DFT results

| Formula | Space group | System | Method | Result |
|---|---|---|---|---|
| CoO4RhZn | P4122 | - | PBE+U | enthalpy of formation -1.38 eV per atom |
| CdMnSe2 | Pm | +2% biaxial strain in the (100) plane | PBE0 | largest atomic spin magnetic moment 4.493 Bohr magnetons |
| hafnium(IV) silicate (HfSiO4) | I-4m2 | -0.75% biaxial strain in the (001) plane | SevenNet-l3i5 (machine-learned potential) | strain-induced change in total energy 1.165 meV atom⁻¹; mean in-plane stress (negative in compression) -2.168 GPa |
| Mo3Nb3Ti2 | Pmm2 | - | DFT-r2SCAN | longest Nb bond length in the first coordination shell 3.350 angstrom |
| Cl4HfN4Ti3 | Cmm2 | - | DFT-r2SCAN | calculated band gap 1.16 eV |
| K3Sr | Pm-3m | - | DFT-r2SCAN | incompressibility 5 GPa |
| lithium indium ditelluride (LiInTe2) | P3m1 | - | DFT-PBE | cell volume per atom 34.4 Å^3/atom |
| Cs2LaLuS4 | C2/m | - | MACE-MPA-0 (machine-learned potential) | enthalpy of formation -1.84 eV per atom |